r2SCAN meta-GGA predicts that Ge_Si (site 2 of 2) in α-Si3N4 (substitution level 1/12) (remark: doubtful: it includes the strain energy of another functional's geometry) has a substitutional energy of 2.76 eV.
vdW-DF gives the (10-10) face of hexagonal diamond (C) (17.4 Å film with H-terminated surfaces) a computed minimum direct band gap of 2.854 eV. Experiment gives bulk C (diamond) a smallest direct gap of 7.3 eV (E0' transition).